Calculated properties

| compound | symmetry | system | method | result |
|---|---|---|---|---|
| TaMo3S4Te4 | Pm | Sb substituting for Te (site 3 of 4), 1 in 8 | vdW-DF2 | density of states within about 0.4 eV of the Fermi level 0.324 states/eV per atom |
| Ag4TaNb3O12 | Im-3m | - | hybrid DFT (HSE06) | formation energy -1.96 eV per atom |
| ordered Cd0.5Zn0.5S0.75Te0.25 | R3m | (11-20) face, 10.1 Å film | DFT (r2SCAN) | mean distance to the nearest neighbour 2.417 Å; distance between the film's outermost nuclei 9.835 Å; shortest distance between two atoms 2.250 Å |
| RuO3 | P6322 | S substituting for O, 1 in 18 | DFT (r2SCAN) | substitution energy 0.62 eV |
| HfVS2Se2 | Pm | atomically thin sheet, 2 layers | rVV10 | density of states within about 0.2 eV of the Fermi level 0.438 states/eV per atom; spin polarisation near the Fermi level 82.11 %; largest spin moment on one atom 1.169 μB |
| Hf2Pt2InSb | I-42d | - | vdW-DF-cx | formation energy -0.84 eV per atom |
| Ti4ZnGeC2 | P-6m2 | (11-20) face, 4.6 Å film | hybrid DFT (HSE06) | calculated band gap 0.00 eV |
| Fe2Pd7 | Fmmm | (010) face, 11.3 Å film | DFT (r2SCAN) | work function 4.66 eV |
| Ti4Co5Ag | P4/mmm | - | DFT (r2SCAN) | lattice constant a 2.993 Å; lattice constant c 14.50 Å; density 7.594 g/cm³; mean distance to the nearest neighbour 2.500 Å; shortest distance between two atoms 2.406 Å |
| Ca2Ni3AgSb4 | P-4m2 | Pt_Ag defect, 1 in 4 | hybrid DFT (HSE06) | density of states within about 0.4 eV of the Fermi level 0.361 states/eV per atom |
| HfCoAl2 | Cmcm | (001) face, 6.6 Å film | DFT-PBEsol | surface energy 2.25 J/m² |
| Mg6In2N | Fm-3m | (111) face, 20.4 Å film | r²SCAN+D3(BJ)-ATM+SOC | work function 3.95 eV |